- RuZnBa4O8 [C2/m]: r²SCAN net moment 0.00 μB/atom
- Mn4GeS8 [F-43m]: GGA-PBEsol net moment 0.30 μB/atom